{"formula": "bare (100) face of TiN", "case": "reaction LaCp3 → La(C5H5)2* + C5H5* (LaCp3 = tris(cyclopentadienyl)lanthanum) at a full inhibitor layer of butanethiol (bound by BuSH → C4H9S* + ½ H2; 5.6 per nm²), 10 Pa gas pressure, 1.78 nm² cell", "xc": "transition-state theory on optB88-vdW//r2SCAN+rVV10", "remark": "not checked against measurements; a surface atom is drawn up, over an unknown barrier; from a constrained structure, not a true saddle; its electronic state is in doubt; the inhibitors move aside, over an unknown barrier; the reference layer relaxed to a lower form; the top may be a constrained point on the way into the layer; with estimated vibrations", "log10 of the first-order rate constant for reaction of the adsorbed species, in s⁻¹, at 250 °C": -71.6}